compound & space group & measured & method & formation energy [eV atom⁻¹] \\
\hline
C24 Hg4 K4 Sr1 & P6/mmm & - & PBEsol & -0.10 \\
B1 Ca1 Li1 & Pnma & - & r2SCAN & -0.05 \\
Br7 Li3 Pd2 & P-1 & - & r²SCAN+rVV10 & -1.00 \\
CdUO4 & R-3m & - & r2SCAN & -2.64 \\
RbNbO3 & R3m & - & r2SCAN & -2.70 \\
Ag1 Ge1 Li2 & R-3m & - & r²SCAN+rVV10 & -0.32 \\
mercury difluoride & Pnma & HgF2 (Fm-3m): formation enthalpy = -418 kJ/mol (298 K) & r²SCAN+D4 & -1.63 \\
Ba1 Ca1 P2 & R-3m & - & r2SCAN & -0.84 \\